formula; symmetry; system; functional; remark; EA [eV]; experiment
cubic NbRhSb(1 1 0) slab; F-43m; 8.7-Å-thick slab; r²SCAN; -; 4.40; -
triclinic RaI4(1 0 0) slab; P-1; 5.8-Å-thick slab; GGA-PBEsol; -; 4.26; -
monoclinic Ga6PAs5(1 0 0) slab; C2; 11.9-Å-thick slab; HSE; -; 3.83; -
zinc telluride(1 1 0) slab; -; 4.3-Å-thick slab; GGA-PBEsol; -; 3.05; ZnTe (zincblende, F-43m): electron affinity = 3.53 eV
CaMg2AsSb; P3m1; (11-20) surface, 11.2 Å film; r2SCAN+rVV10; -; 3.20; -
CsO3Br; R3m; (11-20) surface, 6.4 Å film; HISS+SOC; -; 0.93; -
orthorhombic BaNCOI(0 0 1) slab; Pnma; 11.8-Å-thick slab; GGA-PBEsol; -; 1.60; -
Sn3TeSe8; -; sheet; HSE; -; 5.02; -
K2PbSnAs2; P3m1; (11-20) surface, 6.3 Å film; HISS+SOC; -; 2.73; -
PtSe2Br2; -; neutral Se vacancy in a sheet, 20-atom cell; r²SCAN; doubtful; 6.15; -
trigonal GaAl3N3As(11-20) slab; P3m1; 4.9-Å-thick slab; HSE; -; 3.62; -
monoclinic YAl3O6(1 0 0) slab; C2/c; 9.6-Å-thick slab; HSE; -; 1.90; -
SbS2; -; Se-on-S substitution (next to 1 Sb) in a sheet, substitution level 1/20; DFT-LDA; doubtful: the cells may differ in a second way, such as a distortion that only some of them made, so their differences needn't come from the stated change; 3.68; -
cubic NaCdAs(1 1 0) slab; F-43m; 18.4-Å-thick slab; HISS; -; 3.26; -
Mn2GeI6; -; sheet; GGA-PBEsol; -; 4.02; -
orthorhombic AgBi3O4Br2(1 1 0) slab; Amm2; 5.9-Å-thick slab; vdW-DF3-opt1; -; 3.33; -
Tl2TiCl2Br4; C2/m; (001) surface, 11.7 Å film; HISS+SOC; -; 4.52; -
ScBi2SbSe6; -; sheet; r²SCAN; doubtful; 4.79; -
monoclinic HgPH3; P21/m; sheet, 2 ML; vdW-DF-cx; -; 2.96; -
monoclinic Sn6SSe5(0 1 0) slab; C2/m; 12.6-Å-thick slab; HSE; -; 3.69; -
rhombohedral ScAlCl6; R3; sheet, layer number N = 1; r2SCAN+D3(BJ); -; 4.01; -
In2SnSe; I-42d; (110) surface, 6.7 Å film; HSE; -; 4.02; -
monoclinic Mg2CdZnSe4(0 1 0) slab; Cm; 4.2-Å-thick slab; r²SCAN; -; 3.23; -
orthorhombic Ag2HgGeS2Te2(1 1 0) slab; Fmm2; 6.0-Å-thick slab; HSE; -; 3.83; -
hexagonal Sr3CoC3N3(0001) slab; P63/m; 10.7-Å-thick slab; N12-SX; -; 1.44; -
rhombohedral SrPtO3(10-11) slab; R-3; 9.2-Å-thick slab; HISS; -; 4.34; -
stannite Ag2CdGeSe4; I-42m; (100) surface, 14.7 Å film; HISS+SOC; -; 5.13; -
monoclinic NaAsS2(0 0 1) slab; C2/c; 11.0-Å-thick slab; rev-vdW-DF2; -; 4.10; -
tetragonal CsClF(1 1 0) slab; I4/mmm; 9.0-Å-thick slab; r²SCAN; -; 2.92; -
orthorhombic CdZn4SeTe4(1 0 0) slab; Imm2; 6.4-Å-thick slab; GGA-PBEsol; -; 3.73; -
monoclinic LaVOSe2(0 1 0) slab; C2/m; 3.9-Å-thick slab; HSE; doubtful; 4.08; -
ordered Rb0.2K0.8F; -; (110) film, film thickness ~11 Å, {321}-oriented with respect to the parent cubic axes, Cs in place of the outermost K; HSE; -; 0.67; -